Ge-alloyed polar Pca2₁ Hf₀.₅Zr₀.₅O₂ with Ge on 6.25% of cation sites, on a (111) polar-phase template at +1% epitaxial strain, in its own energetically favored orientation, one Hf₁₅Zr₁₅Ge₂O₆₄ quasirandom configuration by DFT (r2SCAN) (remark: not checked against measurements) => smallest of the three pseudocubic lattice parameters 5.040 Å, intermediate pseudocubic lattice parameter 5.074 Å, pseudocubic long-axis length 5.333 Å
P42/nmc-phase HfO₂ (tetragonal), cell relaxed to zero stress by hybrid DFT (HSE06) => smallest of the three pseudocubic lattice parameters 5.058 Å, intermediate pseudocubic lattice parameter 5.058 Å, pseudocubic long-axis length 5.187 Å
P42/nmc-phase ZrO₂ (tetragonal), on a (101) polar-phase template at -1% epitaxial strain, each phase in its own minimum-energy orientation by DFT (LDA) (remark: not checked against measurements) => smallest of the three pseudocubic lattice parameters 4.966 Å, intermediate pseudocubic lattice parameter 5.046 Å, pseudocubic long-axis length 5.121 Å
monoclinic P21/c phase of HfO₂ with 3.12% uncompensated vacancies on the O sublattice, lattice-matched to the (001) plane of the polar phase at -2% biaxial strain, in its own lowest-energy orientation, Hf₃₂O₆₂ supercell by DFT (r2SCAN) (remark: not checked against measurements) => smallest of the three pseudocubic lattice parameters 4.927 Å, intermediate pseudocubic lattice parameter 5.140 Å, pseudocubic long-axis length 5.351 Å
Ce-doped t-ZrO₂ (P42/nmc, 9.38% Ce on cation sites), 0 GPa, Zr₂₉Ce₃O₆₄ quasirandom supercell, single configuration by DFT (LDA) => smallest of the three pseudocubic lattice parameters 5.062 Å, intermediate pseudocubic lattice parameter 5.071 Å, pseudocubic long-axis length 5.123 Å
HfO₂:La,Nb (6.25 and 6.25 cat%, respectively) in the monoclinic P21/c phase, 0 GPa, Hf₂₈La₂Nb₂O₆₄ quasirandom supercell, single configuration by DFT (LDA) (remark: not checked against measurements) => smallest of the three pseudocubic lattice parameters 5.082 Å, intermediate pseudocubic lattice parameter 5.175 Å, pseudocubic long-axis length 5.230 Å
non-polar orthorhombic (Pbcn) HfO2 with Ti on 6.25% of the cation sites, clamped to the polar phase's (111) plane at +3% biaxial strain, in its own lowest orientation, one quasi-random Hf30Ti2O64 cell by r2SCAN+rVV10 (remark: not checked against measurements) => smallest of the three pseudocubic lattice parameters 4.977 Å, intermediate pseudocubic lattice parameter 5.177 Å, pseudocubic long-axis length 5.563 Å
antipolar Pbca phase of Hf₀.₅Zr₀.₅O₂, on a (111) polar-phase template at 0% epitaxial strain, in its own energetically favored orientation, one Hf₁₆Zr₁₆O₆₄ quasirandom configuration by DFT-PBEsol (remark: not checked against measurements) => smallest of the three pseudocubic lattice parameters 5.017 Å, intermediate pseudocubic lattice parameter 5.058 Å, pseudocubic long-axis length 5.236 Å
monoclinic P21/c Hf₀.₅Zr₀.₅O₂ with 6.25% cation-site Gd doping and 1.56% of O sites vacant for charge compensation, on a (001) polar-phase template at +2% epitaxial strain, in its own energetically favored orientation, one Hf₁₅Zr₁₅Gd₂O₆₃ quasirandom configuration by DFT (r2SCAN) (remark: not checked against measurements) => smallest of the three pseudocubic lattice parameters 5.172 Å, intermediate pseudocubic lattice parameter 5.181 Å, pseudocubic long-axis length 5.390 Å
polar orthorhombic (Pca21) ZrO2 with Ba on 3.12% of the cation sites and compensating vacancies on 1.56% of the O sites, clamped to the polar phase's (001) plane at -2% biaxial strain, in its own lowest orientation, one quasi-random Zr31BaO63 cell by DFT (r2SCAN) (remark: not checked against measurements) => smallest of the three pseudocubic lattice parameters 4.973 Å, intermediate pseudocubic lattice parameter 5.202 Å, pseudocubic long-axis length 5.325 Å
ZrO₂:Y,W (12.5 and 6.25 cat%, respectively) in the monoclinic P21/c phase, 0 GPa, Zr₂₆Y₄W₂O₆₄ quasirandom supercell, single configuration by r2SCAN+rVV10 (remark: not checked against measurements) => smallest of the three pseudocubic lattice parameters 5.149 Å, intermediate pseudocubic lattice parameter 5.252 Å, pseudocubic long-axis length 5.289 Å
monoclinic (P21/c) ZrO2 with Nd on 6.25% of the cation sites and compensating vacancies on 1.56% of the O sites, clamped to the polar phase's (111) plane at 0% biaxial strain, in its own lowest orientation, one quasi-random Zr30Nd2O63 cell by DFT (r2SCAN) (remark: not checked against measurements) => smallest of the three pseudocubic lattice parameters 4.981 Å, intermediate pseudocubic lattice parameter 5.124 Å, pseudocubic long-axis length 5.324 Å
lanthanum-doped tetragonal HfO₂ (space group P42/nmc) with La on 12.5% of its cation sites and compensating vacancies on 3.12% of its O sites, on a (001) polar-phase template at -2% epitaxial strain, in its own energetically favored orientation, one Hf₂₈La₄O₆₂ quasirandom configuration by r2SCAN+rVV10 (remark: not checked against measurements; the tetragonal cell is distorted, and is tetragonal only on average) => smallest of the three pseudocubic lattice parameters 4.992 Å, intermediate pseudocubic lattice parameter 5.163 Å, pseudocubic long-axis length 5.252 Å
HfO₂:Sc,W (6.25 and 3.12 cat%, respectively) in the monoclinic P21/c phase, 0 GPa, Hf₂₉Sc₂WO₆₄ quasirandom supercell, single configuration by hybrid DFT (HSE06) (remark: not checked against measurements) => smallest of the three pseudocubic lattice parameters 5.119 Å, intermediate pseudocubic lattice parameter 5.164 Å, pseudocubic long-axis length 5.299 Å
tetragonal (P42/nmc) ZrO2 with Gd on 6.25% of the cation sites and compensating vacancies on 1.56% of the O sites, stress-free, one quasi-random Zr30Gd2O63 cell by hybrid DFT (HSE06) (remark: not checked against measurements) => smallest of the three pseudocubic lattice parameters 5.096 Å, intermediate pseudocubic lattice parameter 5.104 Å, pseudocubic long-axis length 5.187 Å
ZrO₂ in the tetragonal P42/nmc phase with 3.12% indium and 3.12% niobium substitution on the cation sublattice, 0 GPa, Zr₃₀InNbO₆₄ quasirandom supercell, single configuration by DFT-PBEsol (remark: not checked against measurements) => smallest of the three pseudocubic lattice parameters 5.070 Å, intermediate pseudocubic lattice parameter 5.070 Å, pseudocubic long-axis length 5.190 Å
tetragonal P42/nmc phase of HfO₂ with Al (6.25% of cation sites) and Sc (6.25% of cation sites), charge-balanced by vacancies on 3.12% of the O sublattice, 0 GPa, Hf₂₈Al₂Sc₂O₆₂ quasirandom supercell, single configuration by hybrid DFT (HSE06) (remark: not checked against measurements; the tetragonal cell is distorted, and is tetragonal only on average) => smallest of the three pseudocubic lattice parameters 5.059 Å, intermediate pseudocubic lattice parameter 5.078 Å, pseudocubic long-axis length 5.151 Å
monoclinic P21/c ZrO₂ with 6.25% cation-site Sc doping and 1.56% of O sites vacant for charge compensation, on a (001) polar-phase template at -2% epitaxial strain, in its own energetically favored orientation, one Zr₃₀Sc₂O₆₃ quasirandom configuration by DFT (r2SCAN) (remark: not checked against measurements) => smallest of the three pseudocubic lattice parameters 4.969 Å, intermediate pseudocubic lattice parameter 5.171 Å, pseudocubic long-axis length 5.399 Å
orthorhombic antipolar Hf₀.₅Zr₀.₅O₂ (space group No. 61, Pbca) containing tin on 18.8% of its cation sites, 0 GPa, Hf₁₃Zr₁₃Sn₆O₆₄ quasirandom supercell, single configuration by DFT (r2SCAN) (remark: not checked against measurements) => smallest of the three pseudocubic lattice parameters 5.022 Å, intermediate pseudocubic lattice parameter 5.077 Å, pseudocubic long-axis length 5.238 Å
antipolar Pbca Hf₀.₅Zr₀.₅O₂ co-doped with 6.25% La and 3.12% Ge on the cation sublattice and charge-compensated by 1.56% vacancies on the O sublattice, 0 GPa, Zr₁₅Hf₁₄La₂GeO₆₃ quasirandom supercell, single configuration by r2SCAN+rVV10 (remark: not checked against measurements) => smallest of the three pseudocubic lattice parameters 5.040 Å, intermediate pseudocubic lattice parameter 5.101 Å, pseudocubic long-axis length 5.249 Å
polar Pca2₁ Hf₀.₅Zr₀.₅O₂ containing Mg on 3.12% of cation sites together with compensating O-site vacancies on 1.56% of O sites, on a (111) polar-phase template at -1% epitaxial strain, in its own energetically favored orientation, one Zr₁₆Hf₁₅MgO₆₃ quasirandom configuration by DFT (r2SCAN) (remark: not checked against measurements) => smallest of the three pseudocubic lattice parameters 5.040 Å, intermediate pseudocubic lattice parameter 5.071 Å, pseudocubic long-axis length 5.235 Å
monoclinic P21/c ZrO₂ with 18.8% cation-site Sb doping and 4.69% of O sites vacant for charge compensation, 0 GPa, Zr₂₆Sb₆O₆₁ quasirandom supercell, single configuration by hybrid DFT (HSE06) (remark: not checked against measurements) => smallest of the three pseudocubic lattice parameters 5.174 Å, intermediate pseudocubic lattice parameter 5.233 Å, pseudocubic long-axis length 5.418 Å
tetragonal P42/nmc phase of ZrO₂ with Y (12.5% of cation sites) and Ti (6.25% of cation sites), charge-balanced by vacancies on 3.12% of the O sublattice, 0 GPa, Zr₂₆Y₄Ti₂O₆₂ quasirandom supercell, single configuration by DFT (r2SCAN) (remark: not checked against measurements) => smallest of the three pseudocubic lattice parameters 5.109 Å, intermediate pseudocubic lattice parameter 5.133 Å, pseudocubic long-axis length 5.173 Å
monoclinic P21/c ZrO₂ with 12.5% cation-site La doping and 3.12% of O sites vacant for charge compensation, on a (111) polar-phase template at +2% epitaxial strain, in its own energetically favored orientation, one Zr₂₈La₄O₆₂ quasirandom configuration by DFT (LDA) (remark: not checked against measurements) => smallest of the three pseudocubic lattice parameters 5.030 Å, intermediate pseudocubic lattice parameter 5.128 Å, pseudocubic long-axis length 5.340 Å
ZrO₂ in the tetragonal P42/nmc phase with 3.12% lanthanum and 3.12% niobium substitution on the cation sublattice, 0 GPa, Zr₃₀LaNbO₆₄ quasirandom supercell, single configuration by DFT (r2SCAN) (remark: not checked against measurements) => smallest of the three pseudocubic lattice parameters 5.107 Å, intermediate pseudocubic lattice parameter 5.112 Å, pseudocubic long-axis length 5.252 Å
monoclinic (P21/c) Hf0.5Zr0.5O2 with Ga on 12.5% of the cation sites and Ta on 12.5% of the cation sites, stress-free, one quasi-random Hf12Zr12Ga4Ta4O64 cell by DFT-PBEsol (remark: not checked against measurements) => smallest of the three pseudocubic lattice parameters 5.067 Å, intermediate pseudocubic lattice parameter 5.111 Å, pseudocubic long-axis length 5.285 Å
monoclinic P21/c ZrO₂ with 18.8% cation-site Er doping and 4.69% of O sites vacant for charge compensation, 0 GPa, Zr₂₆Er₆O₆₁ quasirandom supercell, single configuration by DFT (LDA) (remark: not checked against measurements) => smallest of the three pseudocubic lattice parameters 5.151 Å, intermediate pseudocubic lattice parameter 5.183 Å, pseudocubic long-axis length 5.279 Å
ZrO₂ in the tetragonal P42/nmc phase with 3.12% yttrium and 3.12% tantalum substitution on the cation sublattice, 0 GPa, Zr₃₀YTaO₆₄ quasirandom supercell, single configuration by DFT (r2SCAN) (remark: not checked against measurements) => smallest of the three pseudocubic lattice parameters 5.095 Å, intermediate pseudocubic lattice parameter 5.099 Å, pseudocubic long-axis length 5.232 Å
Ce-doped t-Hf₀.₅Zr₀.₅O₂ (P42/nmc, 37.5% Ce on cation sites), 0 GPa, Ce₁₂Hf₁₀Zr₁₀O₆₄ quasirandom supercell, single configuration by r2SCAN+rVV10 => smallest of the three pseudocubic lattice parameters 5.206 Å, intermediate pseudocubic lattice parameter 5.213 Å, pseudocubic long-axis length 5.283 Å
antipolar orthorhombic (Pbca) ZrO2 with La on 6.25% of the cation sites, Y on 6.25% of the cation sites and compensating vacancies on 3.12% of the O sites, stress-free, one quasi-random Zr28La2Y2O62 cell by DFT (LDA) (remark: not checked against measurements) => smallest of the three pseudocubic lattice parameters 5.089 Å, intermediate pseudocubic lattice parameter 5.097 Å, pseudocubic long-axis length 5.209 Å
tetragonal (P42/nmc) ZrO2 with Gd on 12.5% of the cation sites, Si on 6.25% of the cation sites and compensating vacancies on 3.12% of the O sites, stress-free, one quasi-random Zr26Gd4Si2O62 cell by r2SCAN+rVV10 (remark: not checked against measurements; the tetragonal cell is distorted, and is tetragonal only on average) => smallest of the three pseudocubic lattice parameters 5.102 Å, intermediate pseudocubic lattice parameter 5.155 Å, pseudocubic long-axis length 5.158 Å
t-HfO₂ (space group P42/nmc) with 75% Zr placed in adjacent cation planes in turn, the planes perpendicular to c of the polar phase, fully relaxed Zr₂₄Hf₈O₆₄ supercell by DFT (r2SCAN) => smallest of the three pseudocubic lattice parameters 5.084 Å, intermediate pseudocubic lattice parameter 5.084 Å, pseudocubic long-axis length 5.220 Å